Crystal, Case, Theory, Remark, Result
SiMe3(NHSiMe3) adsorbed on α-cristobalite SiO2(101) with 4.9 F per nm², "not dissociated, surface concentration 0.61E14 cm-2", HSE06-D3//r2SCAN+rVV10, not checked against measurements, "adsorption energy, defined as E(adsorbate/surface) − E(surface) − E(free adsorbate) -0.66 eV"
"BF3 adsorbed on GaN(0001), with OH on three in four of the top Ga atoms and H2O on the rest", "coverage 0.95 per nm², intact", HSE06-D3//r2SCAN+rVV10, "not checked against measurements; the slab has an unscreened polarization field; the surface is metastable, as it has a lower form", "adsorption energy, defined as E(adsorbate/surface) − E(surface) − E(free adsorbate) -1.41 eV"
InMe3 adsorbed on bare monoclinic WO3(001), "not dissociated, surface concentration 0.92E14 cm-2", HSE06-D3//r2SCAN+rVV10, "not checked against measurements; partly dissociated, with a bond stretched by over 18%; at best metastable, as a reacted form is lower in r2SCAN+rVV10", "adsorption energy, defined as E(adsorbate/surface) − E(surface) − E(free adsorbate) -0.79 eV"
"HBr on Ge(100)(2×1) with a single SH and a single H on each dimer, the SH groups aligned on one side of the row", "not dissociated, surface concentration 0.78E14 cm-2", ωB97M-V//r2SCAN+rVV10, not checked against measurements, "adsorption energy, defined as E(adsorbate/surface) − E(surface) − E(free adsorbate) -0.22 eV"
Al(N(CH3)2)3 adsorbed on Al/Sc-terminated Al3Sc(111) precovered with 2.0 Me-amd per nm², "2.03 nm² cell, Me-amd: N,N'-dimethylacetamidinate", optB88-vdW//rev-vdW-DF2, the same calculation in rev-vdW-DF2 missed its lab check on clean surfaces, energy of adsorption (negative = exothermic) -1.79 eV; adsorption energy difference from the bare surface (positive if weaker) 0.34 eV
Al(dmap)I2 adsorbed on Al/Cu-terminated η2-CuAl(001) (axes b < c < a), dmap: 1-dimethylamino-2-propoxide, RPBE//rev-vdW-DF2, "the same calculation in rev-vdW-DF2 missed its lab check; some starts fell apart, so it may be short-lived", "energy of adsorption (negative = exothermic) -0.72 eV; formation energy with respect to solid Al and gas-phase CH4, H2O, NH3, HI and H2 1.65 eV"
TaCl5 adsorbed on the clean Pt(111) surface, "not dissociated, surface concentration 0.94E14 cm-2", vdW-DF2, the same calculation in r2SCAN+rVV10 missed its lab check, "adsorption energy, defined as E(adsorbate/surface) − E(surface) − E(free adsorbate) -0.62 eV"
Pt(MeCp)Me3 adsorbed on bare RuAl(110), "coverage 1.00 per nm², intact", r2SCAN+rVV10, "this method missed its lab check; partly dissociated, with a bond stretched by over 18%; at best metastable, as a reacted form is lower in r2SCAN+rVV10", "adsorption energy, defined as E(adsorbate/surface) − E(surface) − E(free adsorbate) -2.79 eV"
CH3NC(CH3)NCH2 adsorbed on the Cu(111) surface, -, r2SCAN+rVV10//rev-vdW-DF2, the same calculation in rev-vdW-DF2 missed its lab check, "energy of adsorption (negative = exothermic) -2.03 eV; ΔEf (vs. CH4(g), NH3(g), H2(g)) 4.88 eV"
H2O2 on Rh(111) with 6.0 preadsorbed Cl atoms per nm², supercell area of 1.01 nm², rev-vdW-DF2, this method missed its lab check on clean surfaces; an adsorbed state may be short-lived, energy of adsorption (negative = exothermic) -0.65 eV; adsorption energy difference from the bare surface (positive if weaker) -0.02 eV
MoH2Cp2 adsorbed on Si-terminated tetragonal MoSi2(112) precovered with 19.4 Mo per nm², supercell area of 1.65 nm², RPBE//rev-vdW-DF2, "the same calculation in rev-vdW-DF2 missed its lab check on clean surfaces; an adsorbate's ring lies on the surface, and has nearly left its metal; an adsorbed state may be short-lived", energy of adsorption (negative = exothermic) -2.27 eV
AlCl adsorbed on Al/Cu-terminated θ-CuAl2(101), -, rev-vdW-DF2, this method missed its lab check, energy of adsorption (negative = exothermic) -1.90 eV; formation energy E_f with respect to solid aluminum and gaseous HCl and H2 -1.51 eV